{"compound": "glassy Si0.63Al0.17Ca0.1Ge0.1O1.815", "method": "r2SCAN+rVV10", "remark": "a learned potential made the glass", "minimum thermal conductivity at 300 K (Cahill-Pohl model) [W/mK]": 0.99, "high-temperature limit of the Cahill-Pohl minimum thermal conductivity [W/mK]": 1.1, "longitudinal sound speed cL [km/s]": 5.42, "shear wave speed [km/s]": 3.22}
{"compound": "glassy Ge44Se56", "method": "r2SCAN+rVV10", "remark": "a learned potential made the glass; its conductivities tend to be high", "minimum thermal conductivity at 300 K (Cahill-Pohl model) [W/mK]": 0.32, "high-temperature limit of the Cahill-Pohl minimum thermal conductivity [W/mK]": 0.33, "longitudinal sound speed cL [km/s]": 2.59, "shear wave speed [km/s]": 1.40}
{"compound": "amorphous 88Ta2O5–12La2O3 (mol%)", "method": "r2SCAN+rVV10", "remark": "a learned potential made the glass", "minimum thermal conductivity at 300 K (Cahill-Pohl model) [W/mK]": 0.71, "high-temperature limit of the Cahill-Pohl minimum thermal conductivity [W/mK]": 0.76, "longitudinal sound speed cL [km/s]": 3.85, "shear wave speed [km/s]": 2.12}
{"compound": "amorphous Hf85Lu9Si6 oxynitride with 50% N", "method": "r2SCAN+rVV10", "remark": "a learned potential made the glass", "minimum thermal conductivity at 300 K (Cahill-Pohl model) [W/mK]": 0.90, "high-temperature limit of the Cahill-Pohl minimum thermal conductivity [W/mK]": 1.0, "longitudinal sound speed cL [km/s]": 4.86, "shear wave speed [km/s]": 2.52}
{"compound": "glassy (In2O3)0.312(Ga2O3)0.312(ZnO)0.375", "method": "r2SCAN+rVV10", "remark": "a learned potential made the glass", "minimum thermal conductivity at 300 K (Cahill-Pohl model) [W/mK]": 0.93, "high-temperature limit of the Cahill-Pohl minimum thermal conductivity [W/mK]": 1.0, "longitudinal sound speed cL [km/s]": 4.97, "shear wave speed [km/s]": 2.57}
{"compound": "glassy Si0.59Al0.31Ca0.1O1.745", "method": "r2SCAN+rVV10", "remark": "a learned potential made the glass", "minimum thermal conductivity at 300 K (Cahill-Pohl model) [W/mK]": 1.0, "high-temperature limit of the Cahill-Pohl minimum thermal conductivity [W/mK]": 1.2, "longitudinal sound speed cL [km/s]": 5.74, "shear wave speed [km/s]": 3.44}
{"compound": "glassy Al0.54Hf0.26Si0.12Y0.08O1.69", "method": "r2SCAN+rVV10", "remark": "a learned potential made the glass", "minimum thermal conductivity at 300 K (Cahill-Pohl model) [W/mK]": 1.1, "high-temperature limit of the Cahill-Pohl minimum thermal conductivity [W/mK]": 1.4, "longitudinal sound speed cL [km/s]": 6.02, "shear wave speed [km/s]": 3.21}
{"compound": "amorphous 91SiO2–9TiO2 (mol%)", "method": "r2SCAN+rVV10", "remark": "a learned potential made the glass", "minimum thermal conductivity at 300 K (Cahill-Pohl model) [W/mK]": 1.0, "high-temperature limit of the Cahill-Pohl minimum thermal conductivity [W/mK]": 1.1, "longitudinal sound speed cL [km/s]": 5.51, "shear wave speed [km/s]": 3.34}
{"compound": "glassy SiAlOxNy (Si:Al = 73:27, O:N = 37:63)", "method": "r2SCAN+rVV10", "remark": "a learned potential made the glass", "minimum thermal conductivity at 300 K (Cahill-Pohl model) [W/mK]": 1.5, "high-temperature limit of the Cahill-Pohl minimum thermal conductivity [W/mK]": 2.2, "longitudinal sound speed cL [km/s]": 9.11, "shear wave speed [km/s]": 5.19}
{"compound": "glassy HfAlSiOxNy (Hf:Al:Si = 50:39:11, O:N = 87:13)", "method": "r2SCAN+rVV10", "remark": "a learned potential made the glass", "minimum thermal conductivity at 300 K (Cahill-Pohl model) [W/mK]": 1.1, "high-temperature limit of the Cahill-Pohl minimum thermal conductivity [W/mK]": 1.3, "longitudinal sound speed cL [km/s]": 5.69, "shear wave speed [km/s]": 3.01}
{"compound": "glassy Zn0.4In0.34Sn0.26O1.43", "method": "r2SCAN+rVV10", "remark": "a learned potential made the glass", "minimum thermal conductivity at 300 K (Cahill-Pohl model) [W/mK]": 0.94, "high-temperature limit of the Cahill-Pohl minimum thermal conductivity [W/mK]": 1.1, "longitudinal sound speed cL [km/s]": 5.18, "shear wave speed [km/s]": 2.59}
{"compound": "glassy Hf0.74Al0.19Si0.07O1.905", "method": "r2SCAN+rVV10", "remark": "a learned potential made the glass", "minimum thermal conductivity at 300 K (Cahill-Pohl model) [W/mK]": 0.99, "high-temperature limit of the Cahill-Pohl minimum thermal conductivity [W/mK]": 1.1, "longitudinal sound speed cL [km/s]": 5.14, "shear wave speed [km/s]": 2.67}